Computed values

When La2Rh2Zn (001) [C2/c] (3.8 Å thin film) is calculated with optB88-vdW, the density of electronic states g(E) within roughly 0.2 eV on either side of the Fermi level is 0.681 states/eV per atom.
When ZrIrAs [Imm2] is calculated with DFT (r2SCAN), the mean atomic volume is 17 Å³/atom.
We ran rVV10 on a neutral Te monovacancy (V_Te) (site 7 of 8) in Ge2BiSb3Te8 [Cm] (42-atom supercell, elemental reference states) and found that its ΔEf is 1.6 eV.
We ran HISS on a Br atom occupying an I lattice site (Br_I) (next to 1 Bi, 4 I, 4 O and 4 Y) in a sheet of YBiO2I2 (sublattice concentration 1/8) and found that its calculated largest eigenvalue gap in the neighborhood of the Fermi level is 3.024 eV and its calculated electronic gap between occupied and empty levels is 3.024 eV.
When a neutral Fe monovacancy (V_Fe) (8-fold site) in FeCoAl [P3m1] (36-atom supercell, elemental reference states) is calculated with r2SCAN+rVV10, the ΔEf is 1.9 eV.
When MgZnSSe (11-20) [R3m] (4.0 Å thin film) is calculated with vdW-DF-cx, the EA is 3.0 eV.
We ran DFT (PBEsol) on Ir8Pt (101) [I4/mmm] (10.4 Å thin film) and found that its density of electronic states g(E) within roughly 0.2 eV on either side of the Fermi level is 1.189 states/eV per atom.
We ran hybrid DFT (HSE06) on CdHgSSe [Pmn2_1] and found that its calculated bandgap is 0.9 eV.
When CsKTaBr4I2 [I-4m2] is calculated with DFT (LDA), the enthalpy of formation is -1.5 eV atom⁻¹.
We ran r2SCAN+rVV10 on an In atom occupying an Al lattice site (In_Al) (site 1 of 3) in Pd4NiAl5 [P4/mmm] (sublattice concentration 1/20) and found that its density of electronic states g(E) within roughly 0.4 eV on either side of the Fermi level is 0.332 states/eV per atom.
When an As atom occupying a Si lattice site (As_Si) in RuNi3Si8 [Fmmm] (sublattice concentration 1/16) is calculated with DFT (r2SCAN), the unit cell dimension a is 7.738 Å, the b lattice parameter is 7.731 Å, the cell length c is 10.92 Å, the average distance from the impurity site to the 10 nearest atoms is 2.630 Å and the relative change in mean atomic volume is 1.627 %.
We ran MS1 on a neutral interstitial H atom (H_i) in Ca6YSe8 [Fm-3m] (30-atom supercell) and found that its density of electronic states g(E) within roughly 0.4 eV on either side of the Fermi level is 0.300 states/eV per atom.
When the (100) surface of CaMnOS [Cmc21] (3.7 Å film) is calculated with hybrid DFT (HSE06) (remark: not the ground state; doubtful: the cells may differ in a second way, such as a distortion that only some of them made, so their differences needn't come from the stated change), the EA is 2.1 eV.
We ran DFT (PBEsol) on a neutral interstitial Li atom (Li_i) in CsClF6 [R-3] (24-atom supercell) and found that its total spin magnetic moment of the cell is 1 μB and its highest spin magnetic moment among all atomic sites is 0.336 μB.
When Zn substituting for V in TaVO5 [Pnma] (1 in 4) is calculated with DD-r2SCANH, the calculated electronic gap between occupied and empty levels is 0.000 eV, the total spin magnetic moment of the cell is 3 μB and the highest spin magnetic moment among all atomic sites is 1.072 μB.
We ran PET-OMAD-S (machine-learned potential) on SrZn2Al5 [Immm] and found that its enthalpy of formation is -0.1 eV atom⁻¹.